Simulation summary

compound & case & theory & remark & transition level above valence band of amorphous In3GaZn2O8 (+1/0) [eV] & transition level above valence band of amorphous In3GaZn2O8 (0/-2) [eV] \\
\hline
near-interfacial O_i defect in an a-Al$_2$O$_3$/a-In$_3$GaZn$_2$O$_8$ stack & 2.3 Å into the amorphous Al2O3 from interface 1, bonded to 2 O at charge +2, bonded to 1 Al + 1 In + 1 Zn at charge -2 & HISS & one site in one model; the defect moves or rebonds away from this site; its depth differs with its charge; the same calculation in HSE06 missed its lab check & 1.53 & 2.37 \\